DFT results

When F_O (5-fold site) in monoclinic Sr2ZnTeO6 (No. 12) (1 in every 24 substituted) is calculated with SevenNet-0+D3(BJ) (machine-learned potential), the substitution energy E_sub is -0.78 eV.
We ran HSE06 hybrid DFT on Au_Ru (14-fold site) in tetragonal CaNb2Ru3 intermetallic (No. 123) (1 in every 12 substituted) and found that its substitution energy E_sub is 1.61 eV.
We ran DFT (PBEsol) on Ni_V in body-centered cubic vanadium (1 in every 32 substituted) and found that its substitution energy E_sub is -0.60 eV.
We ran r2SCAN meta-GGA on P_S (site 3 of 3) in monoclinic Cd6S5Se (No. 10) (1 in every 10 substituted) and found that its substitution energy E_sub is 2.35 eV.
When Si_Bi in tetragonal La7Bi2SbN2 (No. 139) (1 in every 4 substituted) is calculated with PET-OMat-S (machine-learned potential), the substitution energy E_sub is 1.05 eV.
We ran DFT (PBEsol) on Nb_Zr in tetragonal Zr2TiIn intermetallic (No. 123) (1 in every 16 substituted) and found that its substitution energy E_sub is 0.48 eV.
When W_Ta (next to 6 Al and 6 Ta) in tetragonal Ta2Al intermetallic (No. 141) (1 in every 16 substituted) is calculated with HSE06 hybrid DFT, the substitution energy E_sub is 0.79 eV.
We ran r2SCAN+D3(BJ) on S_O (site 2 of 3) in monoclinic AgInSe2O8 (No. 12) (1 in every 32 substituted) (remark: doubtful: it includes the strain energy of another functional's geometry) and found that its substitution energy E_sub is 1.64 eV.
We ran HSE06 hybrid DFT on Zr_Y in cubic Y2IrNi intermetallic (No. 225) (1 in every 16 substituted) (remark: doubtful: it includes the strain energy of another functional's geometry) and found that its substitution energy E_sub is -0.05 eV.
When Te_As in luzonite Cu3AsS4 (1 in every 5 substituted) is calculated with DFT-LDA (remark: doubtful: it includes the strain energy of another functional's geometry), the substitution energy E_sub is 1.25 eV.
When Ge_Mg in cubic magnesium nitride (Mg3N2) (No. 206) (1 in every 24 substituted) is calculated with r2SCAN meta-GGA, the substitution energy E_sub is 3.49 eV.
When Zn_Mg in orthorhombic barium magnesium fluoride (BaMgF4) (No. 36) (1 in every 4 substituted) is calculated with revTPSS (remark: doubtful: it includes the strain energy of another functional's geometry), the substitution energy E_sub is 3.79 eV.